{"compound": "BaCa2Mg2Sn2", "space_group": "R-3m", "system": "(10-11) surface, 8.7 Å film", "method": "PBEsol", "surface energy [J/m^2]": 0.77}
{"compound": "AlZrHf₄", "space_group": "P6̄", "method": "rMS-RPBEl", "volume per atom [Å³ per atom]": 21.2}
{"compound": "VLaN₂", "space_group": "P3₁21", "system": "(101̄0) surface, 11.2-Å-thick slab", "method": "PBEsol", "near-Fermi-level density of states (DOS, window half-width ≈ 0.2 eV) [states/eV per atom]": 0.596, "spin polarization P close to the Fermi level [%]": -2.06, "largest single-site spin moment (m_max) [Bohr magnetons]": 0.580}
{"compound": "pyrite-type RuS₂", "system": "(110) surface, 7.9-Å-thick slab", "method": "PBEsol", "surface energy [J/m^2]": 2.11}
{"compound": "Na2InGaS4", "space_group": "I-4", "method": "r2SCAN", "volume per atom [Å³ per atom]": 24.7}
{"compound": "RbTlIn2I4", "space_group": "P2/m", "method": "HSE06", "volume per atom [Å³ per atom]": 45.9}
{"compound": "Mg2RuH4", "space_group": "Cmcm", "system": "Li substituting for Mg, 1 in 16", "method": "HSE06", "remark": "doubtful: the cell isn't fully relaxed", "computed widest DOS gap near the Fermi level EF [eV]": 1.329, "computed gap between the highest occupied and lowest unoccupied levels [eV]": 0.000}
{"compound": "TiCu2Ge", "space_group": "P4/mmm", "system": "Si substituting for Ge, 25% Si", "method": "PBEsol", "near-Fermi-level density of states (DOS, window half-width ≈ 0.4 eV) [states/eV per atom]": 0.581}
{"compound": "Ta2AgF12", "space_group": "P-1", "system": "sheet, 1 layer", "method": "HSE06+D3(BJ)", "computed electronic band gap [eV]": 0.00}
{"compound": "NiMg₂Si", "space_group": "P6₃/mmc", "system": "(101̄0) surface, 10.6-Å-thick slab", "method": "r2SCAN", "computed electronic band gap [eV]": 0.00}
{"compound": "CuCo₂Ti₃", "space_group": "P4/mmm", "system": "(110) surface, 8.3-Å-thick slab", "method": "optB86b-vdW", "total magnetic moment per atom [μ_B/atom]": 0.00}
{"compound": "MoNb₂", "space_group": "I4/mmm", "system": "(001) surface, 19.4-Å-thick slab", "method": "r²SCAN+rVV10", "workfunction [eV]": 3.93}
{"compound": "Ga₂Ni₅Sb", "space_group": "I4/mmm", "system": "(100) surface, 3.7-Å-thick slab", "method": "r²SCAN+rVV10", "workfunction [eV]": 4.57}
{"compound": "LaSrO₄", "space_group": "Cm", "system": "(010) surface, 10.1-Å-thick slab", "method": "HISS", "remark": "doubtful: it includes the strain energy of another functional's geometry", "surface energy [J/m^2]": 0.69}
{"compound": "InAuCo", "space_group": "P3m1", "method": "PBEsol+SOC", "total magnetic moment per atom [μ_B/atom]": 0.31}
{"compound": "ordered In₀.₆₂₅Ga₀.₃₇₅P₀.₇₅Sb₀.₂₅", "space_group": "Fmm2", "system": "substitutional Mg impurity at the In site (next to 4 P), 1 out of 10", "method": "PBEsol", "remark": "doubtful", "substitution energy [eV]": -0.22}